Simulation summary

formula, space group, case, theory, remark, result
HfO2, Pca21, "Ti on Hf's site next to Zr on Hf's site, charge -2, spin 1, about C1 symmetry, nucleus: Hf with 7 O at 2.06 to 2.28 Å, 3.51 Å from the atom with the most spin", PBEsol on HSE06 geometries, hardly checked against measurements for such a metal; the electron may be partly the host's own; the isotropic part lacks core polarization, ¹⁷⁷Hf Fermi contact hyperfine interaction 3.14 MHz; ¹⁷⁷Hf dipolar HFC A_dip (A∥ = A_iso + 2A_dip) 0.14 MHz
NH2-terminated α-cristobalite SiO2(101) (4.9 NH2/nm²), -, "band of the symmetric N-H stretch of NH2 bonded to Si (2 modes per cell) at the reacting site after the step N-H* + HfCl4 → N-HfCl3* + HCl, cell area 1.6 nm²", DFT-PBEsol, not checked against measurements; one of several forms of this termination; the product may have lower forms, "integrated IR absorption intensity per cell, polarised along the surface normal 10 km/mol"